Computed values

crystal	symmetry	case	theory	result
rhombohedral Cr3Zn3O8	R-3m	spins parallel	r²SCAN	largest single-site spin moment (m_max) 2.252 Bohr magnetons
Mg3HfTi2Pt6	Cmmm	-	GGA-PBEsol	net magnetization 0.09 μB/atom